DFT results

* ordered PtTe0.5S1.5 (space group P-3m1): N12 (remark: doubtful: it includes the strain energy of another functional's geometry) mixing energy relative to PtS2 and PtTe2 in the P-3m1 structure 23.98 meV atom⁻¹
* PtTeS (space group P3m1): RPA@r2SCAN (remark: doubtful: the cell and its end members may not have kept one structure) mixing energy relative to PtS2 and PtTe2 in the P-3m1 structure 51.78 meV atom⁻¹